Simulation summary

compound & system & method & remark & result \\
\hline
gaseous ZnCl(NiPr2) & name: chloro(diisopropylamido)zinc & binary-encounter-Bethe (BEB) theory on G0W0 levels//ωB97X-D3(BJ) & not checked against measurements & electron-impact TICS at 70 eV 25.5 Å²; electron-impact TICS at 100 eV 25.1 Å²; electron-impact TICS at 200 eV 20.4 Å²; electron-impact TICS at 500 eV 12.3 Å²; electron-impact TICS at 1000 eV 7.61 Å² \\
OH-terminated amorphous SiO$_2$ (4.1 OH nm⁻²) & band of the bend of OH bonded to Si (mixed with the bend of OH bonded to Ru and Si; Si-O stretch of OH bonded to Si; the higher in wavenumber of 2 such; one mode per cell) at the reacting site before the step O-H* + O-Ru(C5H5)* → (O)2Ru* + CpH (earlier: RuCp2 binds at O-H and loses Cp as CpH), 1.5 nm² supercell & PBEsol & not checked against measurements; one small patch, and a learned potential made the glass & absolute IR intensity A per cell (E-field perpendicular to the surface) 3.5 km/mol \\
transition state of the gas-phase protolysis B(CH3)3 + CH3C(O)OH → B(CH3)2(OC(CH3)(O)) + CH4 & reaction path with 2S+1 = 1 & ωB97X-D3(BJ) & - & imaginary frequency magnitude 1212 cm^-1; sum of Hirshfeld atomic charges Σq over the fragment from reactant 1 -0.11 e \\
amorphous gallium-zinc oxide (1:5 Ga:Zn) & Zn atom (bonded to 4 O; 3.60 Å from the defect) at an O vacancy (charge +2; the missing O was bonded to 4 Zn; nearest metals Zn at 2.1 Å, Zn at 2.6 Å, Zn at 2.7 Å, Zn at 2.8 Å and Zn at 3.4 Å) & r2SCAN & not checked against measurements; a learned potential made the glass; without the cell's charged background, about 0.2 eV higher per unit of positive charge; with the core hole its sign may differ & initial-state Zn 1s core-level shift (CLS) from the mean Zn binding energy in the defect-free film 0.00 eV; Zn 1s binding energy shift in the initial-state approximation, relative to the same atom without the defect 0.20 eV \\